First-principles data

Crystal  Space group  Case  Method  Remark  Result  lab value
Sn3ZrS8  R-3m  -  PET-OMAD-S (machine-learned potential)  -  wavenumber of the lowest-lying optical phonon at the Brillouin zone centre (negative if imaginary) 43.98 cm⁻¹  -
HfTi3O8  C222  -  DFT-PBEsol  doubtful  wavenumber of the lowest-lying optical phonon at the Brillouin zone centre (negative if imaginary) 93.15 cm⁻¹  -
Ti3VC4  Pm-3m  -  DFT-PBEsol  -  wavenumber of the lowest-lying optical phonon at the Brillouin zone centre (negative if imaginary) 274.2 cm⁻¹  -
cuprite-type disilver oxide  -  -  DFT (LDA)  -  wavenumber of the lowest-lying optical phonon at the Brillouin zone centre (negative if imaginary) 41.10 cm⁻¹  -
SnGeSe4  -  ultrathin sheet, strained +1.2% along both in-plane axes  DFT-PBEsol  -  wavenumber of the lowest-lying optical phonon at the Brillouin zone centre (negative if imaginary) 64.73 cm⁻¹  -
dimagnesium silicate (Mg2SiO4)  Fd-3m  -  PBEsol+D3(BJ)  -  wavenumber of the lowest-lying optical phonon at the Brillouin zone centre (negative if imaginary) 204.2 cm⁻¹; mean electronic dielectric constant ε∞ 3.100; isotropically averaged refractive index n(λ → ∞) 1.761; ne − no 0.000  Mg2SiO4 (forsterite, Pnma): size of the birefringence 0.035 (at 589 nm); Mg2SiO4 (olivine): refractive index 1.651 (at 589 nm, mean index)
AlB2-type molybdenum diboride  -  -  DFT-PBEsol  -  wavenumber of the lowest-lying optical phonon at the Brillouin zone centre (negative if imaginary) 301.2 cm⁻¹  -
HfBa2O4  I4/mmm  -  PET-OMat-S (machine-learned potential)  -  wavenumber of the lowest-lying optical phonon at the Brillouin zone centre (negative if imaginary) 83.12 cm⁻¹  -